Simulation summary

[r²SCAN+SOC] Cu2HgSnSe2S2 (Fmm2) (remark: The undoped crystal's own electrons and holes change the coefficient by 10 μV/K or more up to 10¹⁹ per cm³ at 300 K, up to 10²⁰ at 600 K and up to 10²⁰ at 900 K, and the second set's often at heavier doping and lower temperature too. Those values, of which some even have their sign reversed, hang on the gap, and on giving electrons and holes the same relaxation time. r2SCAN usually makes a gap too narrow. HSE06 gives these bands a gap of 0.54 eV): Seebeck tensor component Scc at 300 K without doping = -106 μV K⁻¹, Seebeck tensor component Scc at 600 K without doping = -74 μV K⁻¹, Seebeck tensor component Scc at 900 K without doping = -76 μV K⁻¹